DFT results

1. tetragonal Sc2MgGa2 in P4/mbm, r2SCAN-optimized geometry: PBEsol (ρ₀λ)_a, constant mean free path 20.4 ×10⁻¹⁶ Ω m², product of bulk resistivity and electron mean free path for current along c, with constant mean free path 11.8 ×10⁻¹⁶ Ω m², constant-mean-free-path ρλ (harmonic mean over the three principal axes) 16.4 ×10⁻¹⁶ Ω m²
2. tetragonal Pd5HgAs in P4/mmm, r2SCAN-optimized geometry: HSE06 (ρ₀λ)_a, constant mean free path 14.8 ×10⁻¹⁶ Ω m², product of bulk resistivity and electron mean free path for current along c, with constant mean free path 13.5 ×10⁻¹⁶ Ω m², constant-mean-free-path ρλ (harmonic mean over the three principal axes) 14.3 ×10⁻¹⁶ Ω m²
3. tetragonal RhSn2 in I4/mcm, r2SCAN-optimized geometry: HSE06 (ρ₀λ)_a, constant mean free path 13.4 ×10⁻¹⁶ Ω m², product of bulk resistivity and electron mean free path for current along c, with constant mean free path 19.5 ×10⁻¹⁶ Ω m², constant-mean-free-path ρλ (harmonic mean over the three principal axes) 14.9 ×10⁻¹⁶ Ω m²
4. TiBe in Pm-3m, r2SCAN structure: LAK ρ₀λ product (constant mean free path approximation) 29.2 ×10⁻¹⁶ Ω m²
5. hexagonal BaGe3 in P63/mmc, r2SCAN-optimized geometry: LAK (ρ₀λ)_a, constant mean free path 43.6 ×10⁻¹⁶ Ω m², product of bulk resistivity and electron mean free path for current along c, with constant mean free path 8.17 ×10⁻¹⁶ Ω m², constant-mean-free-path ρλ (harmonic mean over the three principal axes) 17.8 ×10⁻¹⁶ Ω m²
6. hexagonal Zr5Sn3N in P63/mcm, r2SCAN-optimized geometry: PBEsol (ρ₀λ)_a, constant mean free path 31.4 ×10⁻¹⁶ Ω m², product of bulk resistivity and electron mean free path for current along c, with constant mean free path 17.8 ×10⁻¹⁶ Ω m², constant-mean-free-path ρλ (harmonic mean over the three principal axes) 25.0 ×10⁻¹⁶ Ω m²
7. BaHg in Pm-3m, r2SCAN structure: PBEsol ρ₀λ product (constant mean free path approximation) 14.7 ×10⁻¹⁶ Ω m²
8. orthorhombic BiReO4 in Cmcm, geometry optimized at the r²SCAN level, axis convention a < c < b: r2SCAN (ρ₀λ)_a, constant mean free path 13.7 ×10⁻¹⁶ Ω m², ρλ along the b axis at constant λ 750 ×10⁻¹⁶ Ω m², product of bulk resistivity and electron mean free path for current along c, with constant mean free path 19.0 ×10⁻¹⁶ Ω m², constant-mean-free-path ρλ (harmonic mean over the three principal axes) 23.7 ×10⁻¹⁶ Ω m²
9. tetragonal LaB2C2 in P4/mbm, r2SCAN-optimized geometry: PBEsol (ρ₀λ)_a, constant mean free path 14.4 ×10⁻¹⁶ Ω m², product of bulk resistivity and electron mean free path for current along c, with constant mean free path 25.8 ×10⁻¹⁶ Ω m², constant-mean-free-path ρλ (harmonic mean over the three principal axes) 16.9 ×10⁻¹⁶ Ω m²
10. hexagonal ZrTe in P-6m2, r2SCAN-optimized geometry: LAK (remark: its Fermi surface is small, so slight doping could change this greatly) (ρ₀λ)_a, constant mean free path 180 ×10⁻¹⁶ Ω m², product of bulk resistivity and electron mean free path for current along c, with constant mean free path 126 ×10⁻¹⁶ Ω m², constant-mean-free-path ρλ (harmonic mean over the three principal axes) 158 ×10⁻¹⁶ Ω m²
11. tetragonal Zr2Zn in I4/mmm, r2SCAN-optimized geometry: HSE06 (remark: the lattice has imaginary phonons at 295 K in one or more functionals) (ρ₀λ)_a, constant mean free path 11.7 ×10⁻¹⁶ Ω m², product of bulk resistivity and electron mean free path for current along c, with constant mean free path 21.6 ×10⁻¹⁶ Ω m², constant-mean-free-path ρλ (harmonic mean over the three principal axes) 13.8 ×10⁻¹⁶ Ω m²
12. BaSi2 in P6/mmm, r2SCAN structure: r2SCAN (remark: the lattice has imaginary phonons at 295 K in one or more functionals) (ρ₀λ)_a, constant mean free path 9.31 ×10⁻¹⁶ Ω m², product of bulk resistivity and electron mean free path for current along c, with constant mean free path 35.2 ×10⁻¹⁶ Ω m², constant-mean-free-path ρλ (harmonic mean over the three principal axes) 12.3 ×10⁻¹⁶ Ω m²
13. hexagonal YPdTl in P-62m, r2SCAN-optimized geometry: LAK (ρ₀λ)_a, constant mean free path 35.5 ×10⁻¹⁶ Ω m², product of bulk resistivity and electron mean free path for current along c, with constant mean free path 10.3 ×10⁻¹⁶ Ω m², constant-mean-free-path ρλ (harmonic mean over the three principal axes) 19.6 ×10⁻¹⁶ Ω m²
14. hexagonal LuAgSi in P-62m, r2SCAN-optimized geometry: r²SCAN+SOC (ρ₀λ)_a, constant mean free path 107 ×10⁻¹⁶ Ω m², product of bulk resistivity and electron mean free path for current along c, with constant mean free path 51.2 ×10⁻¹⁶ Ω m², constant-mean-free-path ρλ (harmonic mean over the three principal axes) 78.5 ×10⁻¹⁶ Ω m²
15. hexagonal Zr5Pb3Te in P63/mcm, r2SCAN-optimized geometry: HSE06 (ρ₀λ)_a, constant mean free path 57.0 ×10⁻¹⁶ Ω m², product of bulk resistivity and electron mean free path for current along c, with constant mean free path 34.0 ×10⁻¹⁶ Ω m², constant-mean-free-path ρλ (harmonic mean over the three principal axes) 46.5 ×10⁻¹⁶ Ω m²
16. Ti3AlC2 in P63/mmc: HSE06 (remark: not checked against measurements) (ρ₀λ)_a, constant mean free path 14.9 ×10⁻¹⁶ Ω m², product of bulk resistivity and electron mean free path for current along c, with constant mean free path 65.2 ×10⁻¹⁶ Ω m², orientation-averaged ρ₀λ figure of merit in the constant-mean-free-path approximation 20.1 ×10⁻¹⁶ Ω m²